Calculated properties

Task: estimate the DFT-PBE result for In$_{2}$GaAs$_{3}$ (space group No. 9).
Answer: energy relative to the Imm2 order -2.128 meV/atom